DFT results

## MoMn4Zn (F-43m)
DFT-r2SCAN results
Bader partial charge averaged over Mo sites: 0.19 e
Bader partial charge averaged over Mn sites: -0.06 e
Bader partial charge averaged over Zn sites: 0.04 e

## ZnMnO2 (Pna21)
r2SCAN+U results
stiffness coefficient c11: 173 GPa
stiffness coefficient c12: 115 GPa
stiffness coefficient c13: 105 GPa
stiffness coefficient c22: 180 GPa
stiffness coefficient c23: 111 GPa
stiffness coefficient c33: 188 GPa